Computed values

We ran DFT (r2SCAN) on intermetallic Nb3Cr8Al (space group P3m1) and found that its theoretical density is 7.41 g/cc. When Ba2La3Cr3Ti2O15 (space group Cmmm) is calculated with r2SCAN+U, the 3d-projected electron count per Cr site in the occupied bands is 4.1, the occupied Cr 3d band center relative to the valence band maximum is -2.43 eV, the 3d-projected electron count per Ti site in the occupied bands is 1.9, the occupied Ti 3d band center relative to the valence band maximum is -4.27 eV, the 2p-projected electron count per O site in the occupied bands is 5.0 and the occupied O 2p band center relative to the valence band maximum is -3.27 eV.